We ran r2SCAN on V₂NiPd₈ (space group C2/m) and found that its vanadium site moment is 1.58 Bohr magnetons and its nickel site moment is -1.01 Bohr magnetons.
When La₂Ni₃PtGe₄ (space group P4̄m2) is calculated with r2SCAN, the platinum site moment is 0.16 Bohr magnetons.
When Sc4GaSbO (space group Cmcm) is calculated with r2SCAN, the gallium site moment is -0.05 Bohr magnetons.
We ran r2SCAN on Y₃Ni₈Rh (space group R3̄m) and found that its rhodium site moment is 0.08 Bohr magnetons.
When FePtCu₂ (space group I4/mmm) is calculated with r2SCAN, the iron site moment is 3.27 Bohr magnetons, the platinum site moment is 0.28 Bohr magnetons and the copper site moment is 0.07 Bohr magnetons.
When K₆FeCl₈ (space group Immm) is calculated with r²SCAN+U+rVV10, the iron site moment is 3.66 Bohr magnetons.
We ran r2SCAN on V₅Cr (space group Cmmm) and found that its chromium site moment is -1.15 Bohr magnetons.
When Cs2CuHgF6 (space group I4/mmm) is calculated with r2SCAN, the copper site moment is 0.74 Bohr magnetons.